DFT results

With RPBE//rev-vdW-DF2, we obtain for the elementary step CH<sub>3</sub>CH(CH<sub>3</sub>)NCHCH* + * → CH<sub>3</sub>CH(CH<sub>3</sub>)N* + C<sub>2</sub>H<sub>2</sub>* on Al-terminated Ni<sub>2</sub>Al<sub>3</sub>(10-11) (remark: not checked against measurements) a reaction energy E<sub>rxn</sub>, non-interacting separate adsorbates of -0.19 eV. With rev-vdW-DF2 on r²SCAN+rVV10 geometries, we obtain for the reaction Si-O + HF → Si-F + H-O of one molecule with one Si-O bond in amorphous CaMgSi2O6 (at one 1.6 Å bond picked as typical, with the attacked Si bonded to 4 O, and the leaving O to 1 Si, 1 Mg and 1 Ca at angles of 118° and 144° to the bond) (remark: the same calculation in r2SCAN+rVV10 missed its lab check on reaction energies; a learned potential made the glass; other bonds change too; the search is unsure in glasses with a metal; the molecule splits at another bond first) an overall reaction energy from the free gas molecule and guest-free glass to the product (negative if downhill) of -0.06 eV. Calculations on the reaction OH* → H* + O* on Al/Cu-terminated η2-CuAl(001) (axes b < c < a) with optB88-vdW//rev-vdW-DF2 (remark: not checked against measurements) yield a reaction energy E<sub>rxn</sub>, non-interacting separate adsorbates of -0.21 eV. Calculations on H<sub>2</sub>O<sub>2</sub>* → 2 OH* on O-precovered Mo(110) (10.7 O/nm²) (A = 1.12 nm²) with rev-vdW-DF2 (remark: not checked against measurements; an adsorbed state may be short-lived; the layer has a lower arrangement that the search missed) yield a reaction energy E<sub>rxn</sub>, non-interacting separate adsorbates of -5.15 eV. Calculations on the reaction TaCp2(NH)* → TaCp(NH)* + (Cp)* on N-terminated ε-TaN(10-11) with r²SCAN+rVV10//rev-vdW-DF2 (remark: this method puts whole depositions too far uphill) yield a reaction energy E<sub>rxn</sub>, non-interacting separate adsorbates of -0.65 eV. With r²SCAN+rVV10//rev-vdW-DF2, we obtain for SiCl<sub>2</sub>(ads) → SiCl(ads) + Cl(ads) on Si-terminated Mo<sub>5</sub>Si<sub>3</sub>(110) (remark: not checked against measurements) a reaction energy E<sub>rxn</sub>, non-interacting separate adsorbates of -0.36 eV. With RPBE//r²SCAN+rVV10, we obtain for the reaction CCTBA → CO* + C11H10Co2O5* (dissociative adsorption) on clean rhodium (111) surface (surface supercell of 0.99 nm²) (remark: not checked against measurements; its electronic state is in doubt; other bonds change too; r2SCAN+rVV10's magnetism here may be an artefact) an overall reaction energy, from the separated reactants to the product of -2.49 eV. Calculations on the etch step (*C)2(*CH)CH + Cl2(g) → (*C)2CHCl + *CHCl (Cl2 breaking the C-C dimer bond) on diamond(100)-(2×1) surface whose dimer atoms each carry one H (cell area 1.01 nm²) with HSE06-D3(BJ)//r²SCAN+rVV10 (remark: not checked against measurements) yield a reaction energy ΔE<sub>r</sub> from the isolated reactants to the product of 1.76 eV and an energy change of reaction from isolated reactants to product, best site found of 1.07 eV. Calculations on the reaction AlMe3 → AlMe2* + Me* (dissociative adsorption) on monolayer MoS2, with one top S in 16 missing (surface supercell of 1.40 nm²) with r²SCAN+rVV10 (remark: not checked against measurements; the path was followed in a higher electronic state) yield an overall reaction energy, from the separated reactants to the product of 0.50 eV. Calculations on the reaction Ti(NMe2)4 → Ti(NMe2)3* + NMe2* (dissociative adsorption) on bare β-Si3N4(0001) (simulation cell of area 1.50 nm²) with RPBE//r²SCAN+rVV10 (remark: not checked against measurements; other bonds change too) yield a ΔE from reactants at infinite separation to product of -3.28 eV. With rev-vdW-DF2, we obtain for the aluminum–Cl bond-breaking step Al(N(CH<sub>3</sub>)<sub>2</sub>)Cl* → Al(N(CH<sub>3</sub>)<sub>2</sub>)* + Cl* on the Al-terminated D023 ZrAl<sub>3</sub>(110) slab (remark: this method puts whole depositions too far uphill) a reaction energy E<sub>rxn</sub>, non-interacting separate adsorbates of 0.42 eV. Calculations on the ligand transfer F* + Htfac → tfac* + HF (tfac = trifluoroacetylacetonate), which hands tfac to a top Li atom (originally bonded to 5 F) on LiF(100) (1.18 nm² cell) with HSE06-D3(BJ)//r²SCAN+rVV10 (remark: not checked against measurements; the ligand ends on another atom) yield a reaction energy from the separated reactants to the separated products of 0.66 eV.